Simulation summary

* Ru replacing Si at the coherent interface between C54-TiSi2(001) and O-terminated α-quartz SiO2(0001), area per solute 0.59 nm², commensurate at 1:1 surface cells, twist angle of 0.1°, in-plane strains of -2.9% and -3.4% in SiO2, lattice axes labelled a < b < c: r2SCAN (remark: not checked against measurements; an idealized interface, with no sites tried inside the SiO2; may depend strongly on the coverage; the host has moments that may be an artifact; the conductor would break within itself first; the fracture surfaces are metastable; the bare oxygen-rich face may have a lower form) free-surface segregation energy (substitutional, bulk TiSi2 reference, solute on the TiSi2 fracture face, negative = binding) -2.21 eV
* Si substituting for Ti at the coincidence interface of C54 TiSi2(001) with N-terminated wurtzite AlN(000-1), one antisite atom per 0.79 nm², matched at 4:9 surface cells, rotated by 0.1°, AlN strained by 2.5% and 1.9%, with a the shortest axis and c the longest: r2SCAN (remark: not checked against measurements; an idealized interface, with no sites tried inside the AlN; the fracture surfaces are metastable; may depend strongly on the coverage; the conductor would break within itself first; includes a transfer of charge that parted faces wouldn't have) free-surface segregation energy from a substitutional site in bulk TiSi2 (negative if bound) (antisite atom on the AlN fracture surface) -6.86 eV